Computed values

the reaction Mo(N(CH3)2)4* + H* → Mo(N(CH3)2)3* + HN(CH3)2* on Mo(321) precovered with 10.8 H per nm², 1.67 nm² cell
functional: rev-vdW-DF2
remark: this method missed its lab check on clean surfaces' barriers; the clean surface was searched harder than the layer; only an estimate, as no saddle converged; the clean surface's cell may differ in width; the clean surface's value is doubtful
ΔΔE_TS (covered − clean, each vs. gas phase): 1.88 eV

Si3H8* → SiH3SiH2SiH2* + H* elementary reaction on Si-terminated PtSi ((011) facet, axes b < a < c) with an F precoverage of 5.1 per nm², 1.58 nm² cell
functional: rev-vdW-DF2
remark: this method missed its lab check on clean surfaces' barriers; it binds differently on the clean surface
ΔΔE_TS (covered − clean, each vs. gas phase): 0.07 eV